First-principles data

1. hexagonal HgAs2 (P63/mmc): HSE06+D3 E_form 0.08 eV/atom
2. trigonal Gd2SnSe2I4 (P-3m1): r2SCAN+rVV10 E_form -1.41 eV/atom